Computed values

HfSnSe₄ (I4₁/a, tetragonal), (001) surface, slab thickness = 10.3 Å by DFT-PBEsol => mean nearest-neighbor separation 2.622 angstrom, separation of the film's two opposite outermost atomic planes 9.610 angstrom, minimum interatomic distance 2.606 angstrom
InTe (R3m), sheet, 3 layers by PBE+D3(BJ) => mean nearest-neighbor separation 2.825 angstrom, distance between the outermost atomic planes 22.97 angstrom, mean layer spacing 8.690 angstrom
HfGeTe4 (Cmc21), (110) surface, 11.5 Å film by DFT-PBE => mean nearest-neighbor separation 2.742 angstrom, separation of the film's two opposite outermost atomic planes 11.56 angstrom, minimum interatomic distance 2.582 angstrom
bridgmanite (MgSiO₃) (Pnma, orthorhombic), (001) surface, slab thickness = 7.1 Å by DFT (LDA) => mean nearest-neighbor separation 1.800 angstrom, separation of the film's two opposite outermost atomic planes 6.434 angstrom, minimum interatomic distance 1.655 angstrom
GeTiO₄ (Cmmm, orthorhombic), (100) surface, slab thickness = 13.0 Å by DFT-PBE => mean nearest-neighbor separation 1.865 angstrom, separation of the film's two opposite outermost atomic planes 12.43 angstrom, minimum interatomic distance 1.808 angstrom
In₂O₃, slab cut parallel to the (0001) plane, thickness ~10 Å, Sc replacing the outermost In atoms by DFT-PBEsol => mean nearest-neighbor separation 2.079 angstrom, distance between the outermost atomic planes 7.226 angstrom, distance from a substituted site to the nearest host atom in the film 2.003 angstrom
WVSeS₃, atomically thin sheet by DFT-PBEsol => mean nearest-neighbor separation 2.372 angstrom, distance between the outermost atomic planes 3.179 angstrom, unit cell dimension a 3.178 angstrom, lattice constant b 5.509 angstrom, mean S–neighbor distance (3 nearest neighbors) 2.358 angstrom, mean Se–neighbor distance (3 nearest neighbors) 2.509 angstrom
WMo₂S₄TeSe, atomically thin sheet by DFT-PBEsol => mean nearest-neighbor separation 2.435 angstrom, distance between the outermost atomic planes 3.690 angstrom, unit cell dimension a 3.224 angstrom, lattice constant b 16.61 angstrom, mean Se–neighbor distance (3 nearest neighbors) 2.522 angstrom, mean Te–neighbor distance (3 nearest neighbors) 2.705 angstrom
CaF2-type NiSi₂, (111) surface, slab thickness = 15.6 Å by DFT-PBEsol => mean nearest-neighbor separation 2.321 angstrom, separation of the film's two opposite outermost atomic planes 13.84 angstrom, minimum interatomic distance 2.299 angstrom
Mn₂ZnAl (P4/mmm, tetragonal), (110) surface, slab thickness = 3.8 Å by DFT-PBEsol => mean nearest-neighbor separation 2.561 angstrom, separation of the film's two opposite outermost atomic planes 2.138 angstrom, minimum interatomic distance 2.555 angstrom
SnS (Pnma, orthorhombic), (010) surface, slab thickness = 4.0 Å by DFT-PBEsol => mean nearest-neighbor separation 2.559 angstrom, separation of the film's two opposite outermost atomic planes 1.960 angstrom, minimum interatomic distance 2.559 angstrom
zincblende GaBi, (110) surface, slab thickness = 11.2 Å by DFT-PBEsol => mean nearest-neighbor separation 2.727 angstrom, separation of the film's two opposite outermost atomic planes 9.475 angstrom, minimum interatomic distance 2.707 angstrom
PdCoO₂ delafossite, (112̄0) surface, slab thickness = 8.6 Å by DFT-PBE => mean nearest-neighbor separation 1.908 angstrom, separation of the film's two opposite outermost atomic planes 7.128 angstrom, minimum interatomic distance 1.845 angstrom
Cu₂MnSn (Cmcm, orthorhombic), (001) surface, slab thickness = 6.5 Å by DFT-PBEsol => mean nearest-neighbor separation 2.627 angstrom, separation of the film's two opposite outermost atomic planes 4.710 angstrom, minimum interatomic distance 2.565 angstrom
B2 TiRu, (110) surface, slab thickness = 8.6 Å by DFT (r2SCAN) => mean nearest-neighbor separation 2.595 angstrom, separation of the film's two opposite outermost atomic planes 6.503 angstrom, minimum interatomic distance 2.532 angstrom
antifluorite Mg₂Sn (Fm3̄m, cubic), (111) surface, slab thickness = 15.7 Å by DFT-PBE => mean nearest-neighbor separation 2.903 angstrom, separation of the film's two opposite outermost atomic planes 13.20 angstrom, minimum interatomic distance 2.840 angstrom
altaite (PbTe), (001) surface, slab thickness = 19.3 Å by DFT-PBEsol => mean nearest-neighbor separation 3.089 angstrom, separation of the film's two opposite outermost atomic planes 16.14 angstrom, minimum interatomic distance 3.038 angstrom
InGaSbAs (R3m), (11-20) surface, 4.3 Å film by DFT-PBEsol => mean nearest-neighbor separation 2.514 angstrom, separation of the film's two opposite outermost atomic planes 2.803 angstrom, minimum interatomic distance 2.430 angstrom
Zr₂TiNbN₄ (C2/m, monoclinic), (010) surface, slab thickness = 6.3 Å by DFT-PBE => mean nearest-neighbor separation 2.068 angstrom, separation of the film's two opposite outermost atomic planes 4.658 angstrom, minimum interatomic distance 1.958 angstrom
WC-type NbN, (112̄0) surface, slab thickness = 7.3 Å by DFT-PBEsol => mean nearest-neighbor separation 2.131 angstrom, separation of the film's two opposite outermost atomic planes 5.682 angstrom, minimum interatomic distance 2.043 angstrom
B1 LuS, (001) surface, slab thickness = 10.6 Å by DFT-PBEsol => mean nearest-neighbor separation 2.606 angstrom, separation of the film's two opposite outermost atomic planes 8.333 angstrom, minimum interatomic distance 2.542 angstrom
orthorhombic Ag₂SO₄ (Fddd, orthorhombic), (001) surface, slab thickness = 6.1 Å by DFT-PBE => mean nearest-neighbor separation 1.707 angstrom, separation of the film's two opposite outermost atomic planes 5.126 angstrom, minimum interatomic distance 1.492 angstrom
ordered W₀.₅Mo₀.₅Si₂ (C2/m, monoclinic), (100) surface, slab thickness = 15.8 Å by DFT-PBE => mean nearest-neighbor separation 2.577 angstrom, separation of the film's two opposite outermost atomic planes 14.25 angstrom, minimum interatomic distance 2.527 angstrom
GeSb₂S₂Te₂ (R3m, rhombohedral), atomically thin sheet, 1-layer by rev-vdW-DF2 => mean nearest-neighbor separation 2.825 angstrom, distance between the outermost atomic planes 10.52 angstrom, unit cell dimension a 4.048 angstrom
KBiS₂ (R3̄m, rhombohedral), (112̄0) surface, slab thickness = 8.3 Å by DFT (r2SCAN) => mean nearest-neighbor separation 2.717 angstrom, separation of the film's two opposite outermost atomic planes 6.884 angstrom, minimum interatomic distance 2.556 angstrom
příbramite (CuSbSe₂) (Pnma, orthorhombic), (010) surface, slab thickness = 6.1 Å by DFT-PBE => mean nearest-neighbor separation 2.435 angstrom, separation of the film's two opposite outermost atomic planes 4.242 angstrom, minimum interatomic distance 2.350 angstrom
YFeNiSi₂ (I4̄m2, tetragonal), (100) surface, slab thickness = 5.8 Å by DFT-PBEsol (remark: doubtful) => mean nearest-neighbor separation 2.369 angstrom, separation of the film's two opposite outermost atomic planes 4.093 angstrom, minimum interatomic distance 2.195 angstrom
orthorhombic Mo₂C, (001) surface, slab thickness = 7.8 Å by DFT-PBEsol => mean nearest-neighbor separation 2.059 angstrom, separation of the film's two opposite outermost atomic planes 6.321 angstrom, minimum interatomic distance 2.030 angstrom
As4SeS5, sheet by DFT-PBEsol => mean nearest-neighbor separation 2.280 angstrom, distance between the outermost atomic planes 2.682 angstrom, unit cell dimension a 4.121 angstrom, lattice constant b 11.56 angstrom, mean Se–neighbor distance (2 nearest neighbors) 2.458 angstrom, mean S–neighbor distance (2 nearest neighbors) 2.286 angstrom
PbSnTe₂ (C2/m, monoclinic), (010) surface, slab thickness = 11.5 Å by DFT-PBE => mean nearest-neighbor separation 3.103 angstrom, separation of the film's two opposite outermost atomic planes 9.167 angstrom, minimum interatomic distance 3.031 angstrom
VCo2NiSi2 (P21/m), (010) surface, 3.5 Å film by DFT-PBEsol => mean nearest-neighbor separation 2.217 angstrom, separation of the film's two opposite outermost atomic planes 2.029 angstrom, minimum interatomic distance 2.089 angstrom
rock-salt YN (Fm-3m), (110) surface, 8.7 Å film by DFT-PBE => mean nearest-neighbor separation 2.331 angstrom, separation of the film's two opposite outermost atomic planes 6.710 angstrom, minimum interatomic distance 2.290 angstrom